Simulation summary

Formula & Space group & Case & Theory & Remark & Base-10 logarithm of the number of vacancies per host atom needed to bind half of the chlorine atoms at 100 °C & Base-10 logarithm of the number of vacancies per host atom needed to bind half of the chlorine atoms at 400 °C & Base-10 logarithm of the number of vacancies per host atom needed to bind half of the chlorine atoms at 800 °C \\
\hline
WC & P-6m2, no. 187 & Cl at a vacancy trap on the W sublattice & PBEsol on rescaled r²SCAN geometries & not checked against measurements; the small cell strains the interstitial, raising its energy & -90.4 & -50.3 & -31.7 \\
ZrSi2 & Cmcm & Cl trapped at a vacancy of Zr & PBEsol on rescaled r²SCAN geometries & not checked against measurements & -31.2 & -17.4 & -11.0 \\
Ti2AlC & P6_3/mmc, no. 194 & Cl at a vacancy trap on the C sublattice & r²SCAN+rVV10 on rescaled r²SCAN geometries & not checked against measurements & -33.6 & -18.7 & -11.8 \\
TiB2 & P6/mmm, no. 191 & Cl at a vacancy trap on the Ti sublattice & PBEsol on rescaled r²SCAN geometries & not checked against measurements & -96.8 & -54.3 & -34.6 \\
Ni2Al3 & P-3m1 & Cl trapped at a vacancy of Ni & RPBE on rescaled r²SCAN geometries & not checked against measurements; the lowest interstitial has a host atom off its site, which may take a high barrier to reach; in the undisturbed crystal it would dissolve less, bind to vacancies much more strongly and perhaps move faster & -17.1 & -9.3 & -5.7 \\